According to DFT (LDA), CrB2 (Cmmm) (spins 90° spiral) (remark: doubtful: it includes the strain energy of another functional's geometry) has an energy relative to the parallel start of -13.28 meV per Cr atom.
According to Hartree-Fock, TlCrIO6 (C2) (spins 120° spiral) (remark: doubtful: the k-mesh, or the interpolation on it, may be too coarse) has an energy relative to the parallel start of -4.219 meV per Cr atom.
At the DFT-PBEsol level, BaCrF6 (Fm-3m) (spiral order, spins rotating in 120° steps) (remark: doubtful: the smearing may have much effect on the result) shows an energy relative to the parallel start of 5.187 meV per Cr atom.
At the DFT-HSE06 level, Sc2CrAuC (Cmmm) (uud spin arrangement) (remark: doubtful: it includes the strain energy of another functional's geometry) shows an energy relative to the parallel start of 26.61 meV per Cr atom.
At the AM05 level, RuCrSb2 (Pmc21) (spins up-up-down-down) (remark: doubtful) shows an energy relative to the parallel start of 75.26 meV per Cr atom.
According to DFT-HSE06, RbCrSe2 (R-3m) (spins up-up-down-down) (remark: doubtful: the k-mesh, or the interpolation on it, may be too coarse) has an energy relative to the parallel start of 62.13 meV per Cr atom.
According to DFT-r2SCAN, BaCuCrAs2 (I-4m2) (spiral order, spins rotating in 120° steps) (remark: doubtful) has an energy relative to the parallel start of 311.6 meV per Cr atom.
At the BLYP+U level, FrCrS2 (R-3m) (AFM ↑↑↓↓) (remark: doubtful) shows an energy relative to the parallel start of 51.28 meV per Cr atom.